inward diffusion of O at the Ru/Si-terminated CsCl-type RuSi(110) surface (the most weakly bound atom of an adsorbed layer of 9.6 O atoms/nm² (7 per cell), with the others left on the surface, from its most stable site up to 2.15 Å deep to that 2.15 to 4.3 Å deep) was studied in r2SCAN+rVV10 on rescaled rev-vdW-DF2 geometries (remark: not checked against measurements; the layer reconstructs the surface, and other reconstructions may be lower; a whole plane shifted sideways, so it may depend on the slab's size; metastable, as a structure with another adatom moved lies lower; the saddle leads to a state with another adatom moved; not the effective barrier, as the route passes a lower minimum that would trap the atom), where its saddle-point energy relative to the initial site, ZPE not included equals 3.08 eV. C in-diffusion at Ni/Si-terminated NiSi(111) (axes b < a < c, 1.3 C atoms/nm², from its most stable site up to 2.15 Å deep to that 2.15 to 4.3 Å deep) was studied in RPBE on rescaled rev-vdW-DF2 geometries (remark: not checked against measurements; a host atom moved far off its site; not the effective barrier, as the route passes a lower minimum that would trap the atom), where its saddle-point energy relative to the initial site, ZPE not included equals 1.18 eV. outward diffusion of S at the ferromagnetic Co(0001) surface (2.1 S atoms/nm², from its most stable site 2.15 to 4.3 Å deep to that on the surface) was studied in rev-vdW-DF2 (remark: not checked against measurements; metastable, as a structure with a displaced host atom lies lower; the saddle leads to a state with a displaced host atom; not the effective barrier, as the route passes a lower minimum that would trap the atom), where its saddle-point energy relative to the initial site, ZPE not included equals 0.29 eV. Within RPBE on rescaled rev-vdW-DF2 geometries, N migration toward the Sc-terminated (010) face of ScSi from below (axes c < a < b, the most weakly bound atom of an adsorbed layer of 5.2 N atoms/nm² (3 per cell), with the others left on the surface, from its most stable site up to 2.15 Å deep to that on the surface) (remark: not checked against measurements; a lower route may have been missed; not the effective barrier, as the route passes a lower minimum that would trap the atom) is found to have a saddle-point energy relative to the initial site, ZPE not included of 0.08 eV. Within rev-vdW-DF2, inward diffusion of H at the Al-terminated RuAl(100) surface (the most weakly bound atom of an adsorbed layer of 9.8 H atoms/nm² (7 per cell), with the others left on the surface, from its most stable site up to 2.15 Å deep to that 2.15 to 4.3 Å deep) (remark: not checked against measurements; not the effective barrier, as the route passes a lower minimum that would trap the atom) is found to have a saddle-point energy relative to the initial site, ZPE not included of 0.21 eV. inward diffusion of P at the Co/Si-terminated CoSi2(110) surface (1.2 P atoms/nm², from its most stable site up to 2.15 Å deep to that 2.15 to 4.3 Å deep) was studied in r2SCAN+rVV10 on rescaled rev-vdW-DF2 geometries (remark: not checked against measurements; the saddle leads to a state with a displaced host atom; not the effective barrier, as the route passes a lower minimum that would trap the atom), where its saddle-point energy relative to the initial site, ZPE not included equals 0.13 eV. Within RPBE on rescaled rev-vdW-DF2 geometries, H migration toward the Si-terminated (110) face of Mo3Si from below (1.5 H atoms/nm², from its most stable site 2.15 to 4.3 Å deep to that up to 2.15 Å deep) (remark: not checked against measurements; not the effective barrier, as the route passes a lower minimum that would trap the atom) is found to have a saddle-point energy relative to the initial site, ZPE not included of 0.39 eV. Within BEEF-vdW on rescaled rev-vdW-DF2 geometries, inward hopping of H at the Si termination of TaSi2(10-12) (the most weakly bound atom of an adsorbed layer of 9.8 H atoms/nm² (10 per cell), with the others left on the surface, from its most stable site up to 2.15 Å deep to that 2.15 to 4.3 Å deep) (remark: not checked against measurements; metastable, as a structure with another adatom moved lies lower; the saddle leads to a state with another adatom moved; not the effective barrier, as the route passes a lower minimum that would trap the atom) is found to have a saddle-point energy relative to the initial site, ZPE not included of 0.47 eV. O out-diffusion at the Rh(100) surface (1.7 O atoms/nm², from its most stable site 2.15 to 4.3 Å deep to that up to 2.15 Å deep) was studied in rev-vdW-DF2 (remark: not checked against measurements; the saddle leads to a state with a displaced host atom; not the effective barrier, as the route passes a lower minimum that would trap the atom), where its saddle-point energy relative to the initial site, ZPE not included equals 1.41 eV. inward diffusion of N at the Al-terminated θ-CuAl2(001) surface (the most weakly bound atom of an adsorbed layer of 9.6 N atoms/nm² (7 per cell), with the others left on the surface, from its most stable site on the surface to that up to 2.15 Å deep) was studied in RPBE on rescaled rev-vdW-DF2 geometries (remark: not checked against measurements; the layer reconstructs the surface, and other reconstructions may be lower; metastable, as a structure with another adatom moved lies lower; a whole plane shifted sideways, so it may depend on the slab's size; a lower route may have been missed; a lower minimum on the outer side makes the barrier from there higher; not the effective barrier, as the route passes a lower minimum that would trap the atom), where its saddle-point energy relative to the initial site, ZPE not included equals 0.39 eV. inward transport of S at the Si-terminated RhSi(011) surface (MnP structure type) (axes b < a < c, 1.3 S atoms/nm², from its most stable site up to 2.15 Å deep to that 2.15 to 4.3 Å deep) was studied in RPBE on rescaled rev-vdW-DF2 geometries (remark: not checked against measurements; metastable, as a structure with a displaced host atom lies over 1 eV lower; a whole plane shifted sideways, so it may depend on the slab's size; a lower route may have been missed; the saddle leads to a state with a displaced host atom; not the effective barrier, as the route passes a lower minimum that would trap the atom), where its saddle-point energy relative to the initial site, ZPE not included equals 1.65 eV.